Computed values

Crystal & Symmetry & System & Method & Remark & Result \\
\hline
alpha-cristobalite SiO$_{2}$ (101) surface carrying 4.9 × 10¹⁴ single silanols/cm² & - & band of the skeletal bend at CH bonded to two C and Ru (mixed with the bend of CH bonded to two C and Ru; skeletal bend at Ru bonded to five C and two O; the higher in wavenumber of 2 such; one mode per cell) at the reacting site before the step O-Ru(EtCp)* + N2H4 → O-Ru(NHNH2)* + EtCpH (earlier: Ru(EtCp)(dmpd) binds at O-H and loses dmpd as Hdmpd; dmpd = 2,4-dimethylpentadienyl), 1.6 nm² cell & r²SCAN+rVV10 & - & share of the named motion in the band 34 % \\
CH$_{2}$CH$_{2}$NCH$_{2}$* → CH$_{2}$CHNCH$_{2}$* + H* on the Al-terminated Ni$_{2}$Al$_{3}$(10-11) surface & - & - & RPBE//rev-vdW-DF2 & - & activation barrier from the adsorbed reactant 0.38 eV \\
gaseous BHMe & - & name: hydrido(methyl)boron & binary-encounter-Bethe (BEB) theory on G0W0 levels//ωB97X-D3(BJ) & not checked against measurements & electron-impact ionization rate coefficient (Maxwellian electrons, kT = 2 eV) 2.7e-16 m³/s; electron-impact ionization rate coefficient (Maxwellian electrons, kT = 3 eV) 1.7e-15 m³/s; electron-impact ionization rate coefficient (Maxwellian electrons, kT = 5 eV) 9.2e-15 m³/s; electron-impact ionization rate coefficient (Maxwellian electrons, kT = 10 eV) 4.4e-14 m³/s \\
clean Ir(111) surface & - & O atom (in C5O5W; bonded to C; O-C 1.14 Å; one of 3 alike) of the adsorbed product of the step W(CO)6 → W(CO)5* + CO*, coverage 0.98 per nm² & PBEsol ΔSCF on r²SCAN+rVV10 geometries & its lab check passed, but had no case like this; the product may have lower forms & core-level O 1s binding energy (from the Fermi level, calibrated to one measured line) 532.13 eV \\
the aqueous cleavage of the Si-N bond of Si(NHSiH3)2(NH2)-NHSiH3 (a cluster model of silicon nitride) by H2PO4⁻ & - & 3 further explicit waters, etchant at 1 mol/L, associative path & PBE0-D3(BJ)/SMD//B3LYP-D4 & this method missed its lab check; the change with temperature is unreliable; ωB97M-V's Si-N barriers are far below those from measured etch rates & log10 of the Eyring rate per bond in s⁻¹ (80 °C, 1 mol/L of etchant) 5.8; log10 of the Eyring rate per bond in s⁻¹ (160 °C, 1 mol/L of etchant) 5.1 \\
short-circuited Ru/wz-AlN/Ru heterostructure with all layers (0001)-oriented & - & 16 cation planes thick, hcp Ru strained to fit the film, abrupt single-domain model & r²SCAN+rVV10 & not checked against measurements; sensitive to the k-mesh & out-of-plane electric field in the film (negative if it opposes the polarization) 0.3 MV/cm \\
GaAs & - & ($\mathrm{As_{Ga}}$–$\mathrm{S_{As}}$) defect complex, in its lowest form at each charge & DD-r²SCAN & - & lowest principal value of the elastic dipole (positive if it expands the crystal) (charge +1, Fermi level at the valence band top) -2.6 eV; middle principal value of the elastic dipole (positive if it expands the crystal) (charge +1, Fermi level at the valence band top) -2.6 eV; highest principal value of the elastic dipole (positive if it expands the crystal) (charge +1, Fermi level at the valence band top) 13.0 eV \\
monoclinic HfO$_{2}$ & P2$_{1}$/c & ($\mathrm{Si_{Hf}}$–$\mathrm{H_{i}}$) defect complex, net spin 0 μB at charge +1 and 1 μB at charge 0 & HISS & one charge is never the lowest (negative U); such values missed their lab check & vertical photoionization energy (electron release from charge 0) 4.61 eV \\
Ti & P6$_{3}$/mmc & K diffusion by exchange with a vacancy, on Ti's site, paired with a vacancy of Ti & PBEsol on r²SCAN geometries & not checked against measurements; a structure wasn't relaxed in its final electronic state & migration barrier (in all three dimensions) 1.27 eV; top of the highest hop in which the guest moves (above the lowest guest-vacancy pair) 1.28 eV; solute-vacancy binding energy (positive if they attract) 1.13 eV \\
ZnInGaO4 & R3m & Pb on In's site, ordered model, charge +1, no free-carrier scattering, 1e20 defects/cm³, averaged over directions & r²SCAN + T-matrix and Boltzmann transport & this method missed its lab check on dopants that give free carriers; the defect's scattering is probably a little low; the real, disordered material conducts heat much less well & lattice thermal conductivity at 200 K 34.5 W/(m K); lattice thermal conductivity at 400 K 15.3 W/(m K); lattice thermal conductivity at 600 K 9.77 W/(m K) \\
ZrCp(NMe2)3 adsorbed on Ge(100)-(2×1), with one H on each dimer atom & - & coverage 0.78 per nm², intact & HSE06-D3//r²SCAN+rVV10 & not checked against measurements; at best metastable, as a reacted form is lower in r2SCAN+rVV10 & adsorption energy (negative if bound) -0.86 eV \\
cleavage of the Si–O bond in Si(CH$_{3}$)(OH)$_{2}$-OSiH$_{3}$, a molecular model of low-k organosilicate glass, by aqueous HF & - & 6 further explicit waters, etchant at 1 mol/L, an alternative to the lowest path found, associative path & PBE0-D3(BJ)/SMD//B3LYP-D4 & this method missed its lab check & Gibbs energy barrier at 25 °C (largest rise from the reactants or any minimum reached first) 62.3 kJ/mol \\
transition state for the gas-phase protolysis reaction AlH$_{2}$(C$_{2}$H$_{5}$) + H$_{2}$ → AlH$_{3}$ + C$_{2}$H$_{6}$ & - & singlet path & ωB97X-D3(BJ) & - & magnitude of the imaginary frequency 1405 cm-1; Al-H distance (additional bond between the two reactants) 1.65 Å; Al-H Mayer bond order (additional bond between the two reactants) 0.32; total Hirshfeld charge on the first reactant's atoms 0.02 e \\
the gas-phase protolysis MoO2(acac)2 + CH3CH(CH3)OH → MoO2(CH3CH(CH3)O)(acac) + Hacac & - & Hacac: acetylacetone (enol), acac: acetylacetonate & transition-state theory with Eckart tunneling on PBE0-D3(BJ)//ωB97X-D3(BJ) & the same calculation in ωB97M-V missed its lab check on rates; overstated, as the saddle lies below the reactants & log10 of the rate constant in cm³ molecule⁻¹ s⁻¹ (100 °C, high-pressure limit) -13.2; log10 of the rate constant in cm³ molecule⁻¹ s⁻¹ (200 °C, high-pressure limit) -13.8; log10 of the rate constant in cm³ molecule⁻¹ s⁻¹ (300 °C, high-pressure limit) -14.2; log10 of the rate constant in cm³ molecule⁻¹ s⁻¹ (400 °C, high-pressure limit) -14.4 \\
gaseous MnEt(CO)5 & - & name: pentacarbonyl(ethyl)manganese & ωB97M-V without VV10//ωB97X-D3(BJ) & - & dipole moment 0.15 D \\
bare anatase-phase TiO$_{2}$ (101) substrate & - & O atom (bonded to Ru; one of 2 alike) of intact adsorbed RuO4, coverage 0.86 per nm² & r²SCAN on r²SCAN+rVV10 geometries & less sure, as electrons probably drifted into a level that the hole pulls down & Bader charge of O (with the core hole, counting its charge) -0.36 e; adsorbate's gain of Bader electrons with the core hole (which overstates the charge transfer) 0.51 \\
the reactant complex of the gas-phase abstraction Ti(CH3)Cl3 + H → Ti(CH2)Cl3 + H2 & - & doublet & PBE0-D3(BJ)//ωB97X-D3(BJ) & not checked against measurements & enthalpy at 298 K relative to the separated reactants -1.2 kJ/mol \\
amorphous Ga2O3 & - & O atom (bonded to 3 Ga; 3.27 Å from the defect) at interstitial H (charge -1; as H on metal; nearest metals Ga at 1.6 Å, Ga at 2.0 Å, Ga at 3.1 Å, Ga at 3.6 Å and Ga at 3.6 Å) & r²SCAN & not checked against measurements; a learned potential made the glass; usually not the lowest form at this charge; without the cell's charged background, about 0.2 eV higher per unit of positive charge; with the core hole its sign may differ & initial-state O 1s binding-energy shift (relative to its element's mean in the defect-free film) 0.63 eV; initial-state O 1s binding-energy shift (relative to the same atom without the defect) 0.04 eV \\
amorphous ternary oxide containing indium and gallium in a mole ratio of 2 to 1 & - & In atom (bonded to 5 O and 1 H; to 6 O without the defect; 2.07 Å from the defect) at an O vacancy holding one H (charge -1; as H on metal; the missing O was bonded to 3 In and 1 Ga; nearest metals In at 1.9 Å, Ga at 2.1 Å, In at 2.1 Å, In at 2.6 Å and In at 3.3 Å) & r²SCAN & not checked against measurements; a learned potential made the glass; the structure isn't a minimum in HSE06; it may ionize in a larger cell; metals trap two of the electrons, and in HSE06 such forms are almost never as stable as charge +1; without the cell's charged background, about 0.2 eV higher per unit of positive charge; with the core hole its sign may differ & initial-state In 1s binding-energy shift (relative to its element's mean in the defect-free film) 0.12 eV; initial-state In 1s binding-energy shift (relative to the same atom without the defect) -0.10 eV \\
Hf$_{0.5}$Zr$_{0.5}$O$_{2}$:(La,F) in the polar Pca2₁ phase, 3.12% cation-site La and 1.56% anion-site F & - & stress-free, one quasi-random Zr16Hf15LaO63F cell, uniform polarization reversal with the polar and spacer layers swapping roles & PBEsol & the same calculation in r2SCAN+rVV10 missed its lab check; another path to the same state is lower; real films switch at far lower fields & intrinsic coercive field from the path's steepest slope (forward) 15.0 MV/cm; intrinsic coercive field from the path's steepest slope (backward) 12.7 MV/cm \\
SiH2(NHtBu)2 adsorbed on 4H-SiC(0001), with one H on each top Si atom & - & coverage 0.64 per nm², intact & rev-vdW-DF2//r²SCAN+rVV10 & not checked against measurements & adsorption energy (negative if bound) -0.48 eV \\
gas-phase protonolysis CpIn + HBr → InBr + CpH & - & - & PW6B95-D3(BJ)//ωB97X-D3(BJ) & the same calculation in ωB97M-V missed its lab check on activation energies & activation enthalpy at 298 K (from separated reactants, singlet path) 27.2 kJ/mol \\
bare TiN (100) substrate & - & Cl atom (in CH3Cl2Si; bonded to Si, and to Ti of the surface; one of 2 alike) of reacted SiMeCl3 (split into CH3Cl2Si (on Ti) and Cl (on Ti)), coverage 0.86 per nm² & PBEsol ΔSCF on r²SCAN+rVV10 geometries & its lab check passed, but had no case like this; other products may be lower & core-level Cl 2p3/2 binding energy (from the Fermi level, calibrated to one measured line) 199.70 eV \\
gaseous Sb(vinyl)2 & - & name: divinylantimony & binary-encounter-Bethe (BEB) theory on G0W0 levels//ωB97X-D3(BJ) & not checked against measurements & total electron-impact ionization cross section at 50 eV 15.5 Å²; total electron-impact ionization cross section at 70 eV 15.7 Å²; total electron-impact ionization cross section at 100 eV 14.8 Å²; total electron-impact ionization cross section at 200 eV 11.2 Å²; total electron-impact ionization cross section at 500 eV 6.33 Å²; total electron-impact ionization cross section at 1000 eV 3.78 Å² \\